Simulation summary

r²SCAN+SOC gives V3Mo2Rh (P4/mmm) a density of states within about 0.2 eV of the Fermi energy of 0.755 states/eV per atom.

rMS-RPBEl gives MgZr2Ir3 (P4/mmm) a density of states within about 0.2 eV of the Fermi energy of 0.493 states/eV per atom.